Simulation summary

compound; symmetry; system; method; remark; ²⁹Si principal hyperfine coupling constant (smallest in magnitude) [MHz]; median-magnitude eigenvalue of A(²⁹Si) [MHz]; largest-magnitude principal value of the ²⁹Si hyperfine tensor [MHz]
diamond cubic Si; Fd-3m; Ni on Si's site, charge -1, spin 1/2, about Cs symmetry, nucleus: Si with 4 Si at 2.35 to 2.40 Å, 3.64 Å from the atom with the most spin, mean of 4 alike; hybrid DFT (HSE06); "not the lowest state that a search found; the ground state is unsure; the isotropic part lacks core polarization"; -16.9; -17.3; -23.6